Boltzmann equation in r2SCAN run on SrWSiN4 (space group P63), temperature: 300 finished: mean lattice thermal conductivity at 300 K by the Boltzmann equation in r2SCAN = 1.57 W/(m K), lattice thermal conductivity in its worst direction at 300 K by the Boltzmann equation in r2SCAN = 1.38 W/(m K), ratio of the best direction's lattice thermal conductivity to the worst's at 300 K by the Boltzmann equation in r2SCAN = 1.43, mean width of the phonons, as a share of their frequency, in r2SCAN at 300 K = 2.3 %, share of the lattice thermal conductivity that is tunnelling between modes at 300 K by the Boltzmann equation in r2SCAN = 32.62 %
DFT (r2SCAN) run on MgHfIr2 (space group Fm-3m) finished: phonon-limited resistivity at 300 K along the best direction in r2SCAN = 9.81 μΩ cm, ratio of the highest to the lowest resistivity by direction in r2SCAN = 1.00, phonon-limited resistivity at 77 K by Ziman's formula in r2SCAN = 1.66 μΩ cm, rise of the phonon-limited resistivity with temperature at 300 K in r2SCAN = 0.360 % per K, Drude lifetime of the electrons at 300 K = 219.6 fs, plasma energy in r2SCAN = 1.51 eV
r2SCAN+rVV10 run on NaAgCd2B2S6 (space group P1) finished: net moment = 0.0 μB per atom
DFT (r2SCAN) run on Cu5Si3(10-12) (space group P63/mcm) (remark: perhaps lowered by a distortion) finished: surface energy = 0.5 J/m²
DFT (r2SCAN) run on TiTaO3N(211) (space group P212121) finished: surface energy = 1.3 J/m²
r2SCAN+U run on LiFe2F6 (space group P42nm) finished: shear modulus = 35 GPa, Young's modulus = 91 GPa
DFT (r2SCAN) run on Tl2Zn3S4 (space group Ibam) finished: shear modulus = 14 GPa, Young's modulus = 37 GPa
hybrid DFT (HSE06) run on CuBe2AlO4 (space group P-3m1) finished: calculated least direct gap = 3.78 eV
DFT (r2SCAN) run on ScSi3C3 (space group C2/m) finished: shear modulus = 143 GPa, Young's modulus = 339 GPa
DFT (r2SCAN) run on BaPd2Sb2(100) (space group P4/nmm) finished: surface energy = 0.7 J/m²
perturbation theory (r2SCAN) run on AgInSiTe4 (space group I-4), temperature: 900, bands: hse06, carriers: electrons, doping: 19 finished: electronic permittivity, as AMSET was given it = 9.3
DFT (r2SCAN) run on YZr3Mn4Fe16 (space group P-43m) finished: density = 7.24 g/cm³, energy above competing phases = 46 meV/atom, cohesive energy = 4.59 eV/atom, states at Fermi level = 0.87 per eV per atom